Simulation summary

tetragonal CaZr2Pt2 [I4/mmm, tetragonal] / HSEsol / average volume per atom: 22.5 A^3/atom